Simulation summary

At the DFT (r2SCAN) level, AuCu<sub>4</sub>Gd in F-43m, #216 shows a volumetric mass density of 11.31 g/cm3, a signed distance to the hull of all other phases (positive above) of -17 meV per atom, a cohesive energy of the solid of 4.15 eV/atom and a N(E<sub>F</sub>) of 0.49 per eV per atom.
According to hybrid DFT (HSE06), Gd<sub>3</sub>O<sub>6</sub>Y in R-3, #148 has a computed minimum direct energy gap of 5.52 eV and a computed energy gap including spin-orbit interaction of 5.51 eV.
According to DFT (r2SCAN), an interstitial Li atom in orthorhombic Gd<sub>2</sub>O<sub>5</sub>Ti has a volume change on inserting one Li atom of 4.8 Å^3 and a ΔM<sub>tot</sub> of the cell on adding one Li atom of 0.25 Bohr magnetons.
At the DFT (PBEsol) level, NiScY<sub>2</sub> in Pnma, #62 shows a volumetric mass density of 5.01 g/cm3, a signed distance to the hull of all other phases (positive above) of 25 meV per atom and a N(E<sub>F</sub>) of 1.02 per eV per atom.
According to DFT (r2SCAN), GaPd<sub>6</sub>Se<sub>2</sub> in I4mm, #107 has a net magnetic moment μ of 0.0 μ_B/atom.
According to DD-r²SCANH with spin-orbit coupling, tetragonal niobium oxyphosphate has a computed band gap of 6.2 eV.
At the DFT (r2SCAN) level, Li2Ba4Cd3As6 in Cmcm shows a computed minimum direct energy gap of 0.70 eV.
At the DFT (r2SCAN) level, RuSi<sub>5</sub>Sn<sub>18</sub>Zr<sub>30</sub> in R-3m, #166 shows a bulk modulus B of 117 GPa.
According to DFT (r2SCAN), Ge<sub>11</sub>RhTa<sub>18</sub> in C2, #5 (spin-restricted) has a volume per atom of 16 Å3/atom.
At the DFT (r2SCAN) level, the (001) surface of Ti2ZnN in Cmcm (remark: on (001), with the saddle 0.12 eV below the gas) shows a r2SCAN activation energy for H<sub>2</sub> dissociation from the gas phase of 0 eV.
At the DFT (r2SCAN) level, HfO<sub>6</sub>Si<sub>2</sub> in C2/c, #15 shows a volume per atom of 13 Å3/atom.
According to DFT (r2SCAN), C<sub>2</sub>NbTa<sub>2</sub> in C2/c, #15 has a γ (most stable face and termination) of 2.28 J m-2 and a work function of the most stable termination of the lowest-energy surface of 4.05 eV.
At the DFT (r2SCAN) level, an interstitial C atom in gadolinium orthogallate (GdGaO<sub>3</sub>) in Pnma, #62 shows a binding energy for single-C insertion of -6.58 eV, a volume change on inserting one C atom of 15.1 Å^3 and a ΔM<sub>tot</sub> of the cell on adding one C atom of 0.00 Bohr magnetons.
At the DFT (r2SCAN) level, the (001) surface of TaSb3O8 in Pc (remark: may be polar) shows a specific surface energy of 1.2 J m-2.
At the DFT (r2SCAN) level, LiO<sub>4</sub>Rb<sub>2</sub>V in Cmc2<sub>1</sub>, #36 shows an ε<sub>static</sub> (point-charge screening) of 7.4.
According to DFT (r2SCAN), Ba<sub>3</sub>InO in Pm-3m, #221 has a net magnetic moment μ of 0.2 μ_B/atom.
According to DFT (r2SCAN), a (111) slab of BIr<sub>6</sub>Zr<sub>2</sub> in Fm-3m, #225 has a specific surface energy of 2.6 J m-2.
At the DFT (r2SCAN) level, CdIr<sub>2</sub>O<sub>6</sub> in P-31m, #162 shows a volume per atom of 12 Å3/atom.
According to DFT (r2SCAN), CrSiV<sub>6</sub> in Pm-3, #200 has an E<sub>f</sub> of -0.2 eV/atom.
According to DFT (r2SCAN), the (100) surface of LaRu4B4 in P42/n has a specific surface energy of 2.2 J m-2.
According to DFT (r2SCAN), AgAl in P-6m2, #187 has a volumetric mass density of 6.82 g/cm3, a signed distance to the hull of all other phases (positive above) of 22 meV per atom, a cohesive energy of the solid of 3.25 eV/atom and a N(E<sub>F</sub>) of 0.22 per eV per atom.
According to DFT (PBEsol), the (10-12) surface of Y2ScS3 in P-3m1 has a work function φ of 2.6 eV.
According to r²SCAN+U, a (11-1) slab of Ni<sub>15</sub>O<sub>32</sub>RhSi<sub>8</sub> in P-1, #2 has an IP of 4.7 eV.
At the DFT (r2SCAN) level, B<sub>3</sub>Eu<sub>4</sub>LiN<sub>6</sub> in Im-3m, #229 shows an E<sub>f</sub> of -1.3 eV/atom.
According to hybrid DFT (HSE06), rock-salt CdTe in Fm-3m has a computed band gap of 0.0 eV. When CdTe (zinc blende, F-43m) is measured, the band gap is 1.5 eV.
At the DFT (r2SCAN) level, NiPt2 in I4/mmm shows a minimum site-exchange energy of two unlike atoms of 0.46 eV.
At the DFT (r2SCAN) level, CGa<sub>3</sub>Zr<sub>5</sub> in P6<sub>3</sub>/mcm, #193 shows a volume per atom of 18 Å3/atom.
According to DFT (r2SCAN), a neutral N monovacancy in Hf<sub>5</sub>N<sub>5</sub>Zr in C2/m, #12 has a vacancy-induced Δμ<sub>tot</sub> of 0.00 Bohr magnetons.
At the DFT (r2SCAN) level, the (211) surface of Mg16SeS15 in I-43m shows a specific surface energy of 0.9 J m-2.
At the r²SCAN+rVV10 level, a (10-1) slab of Cu<sub>2</sub>HfSe<sub>3</sub> in C2/m, #12 shows a specific surface energy of 0.5 J m-2.
At the r²SCAN+rVV10 level, a (101) slab of AsPrTe in Pnma, #62 (remark: 4f levels left out) shows an IP of 4.2 eV.
According to hybrid DFT (HSE06), silver thioarsenate (Ag<sub>3</sub>AsS<sub>4</sub>) in Pmn2<sub>1</sub>, #31 has a computed minimum direct energy gap of 1.65 eV, a computed energy gap including spin-orbit interaction of 1.64 eV, a volumetric mass density of 4.74 g/cm3 and a signed distance to the hull of all other phases (positive above) of -10 meV per atom.